DFT results

NpAu2Ge2 in I4/mmm by DFT-HSE06 (remark: not the ground state; doubtful: the cells may be in different spin or electronic states, so their differences needn't come from the stated change) -> volume per atom 20.0 Å³ per atom
YAlGeO5 in Pbam, +4.5% biaxial strain in the (010) plane by DFT-PBEsol -> volume per atom 11.2 Å³ per atom
MnFe4Co2Pt in I4/mmm by rVV10 -> volume per atom 12.6 Å³ per atom
CuInSn2O6 in R3, ε_[0001] = -1.5%, uniaxial by DFT-PBEsol -> volume per atom 12.2 Å³ per atom
Pt4AuNi5 in P4/mmm by DFT-PBEsol -> volume per atom 13.0 Å³ per atom
Sn3Ge5Se8 in P1 by rev-vdW-DF2 -> volume per atom 25.1 Å³ per atom
WTiO4 in I41md, +0.8% biaxial strain in the (001) plane by DFT-r2SCAN -> volume per atom 11.0 Å³ per atom
Mg3CdZn3O7 in R3m, biaxially strained by -1.2% in the (0001) plane by MACE-MPA-0 (machine-learned potential) -> volume per atom 12.7 Å³ per atom